DFT results

Compound	System	Functional	In–O(leaving group) Wiberg bond index	Central In atomic charge (IAO) [e]	IAO atomic charge on the departing O atom [e]
the third transition state in the aqueous cleavage of the In-O bond of In(OH)2(H2O)-OSi(OH)3 (a cluster model of a silicate of In) by HCl	3 further explicit waters, etchant at 1 mol/L, its parts already together, a path on which the metal first binds the new group; at this point: In-O breaks	ωB97M-V/SMD//B3LYP-D4	0.09	1.46	-0.90
TS of H₃O⁺-assisted aqueous acid hydrolysis of the In–O bond in the InCl₂(H₂O)–OIn(OH)₂(H₂O) cluster model of In₂O₃	3 further explicit waters, etchant at 1 mol/L, hydrolysis; at this point: In-O breaks	ωB97M-V/SMD//B3LYP-D4	0.07	1.36	-0.90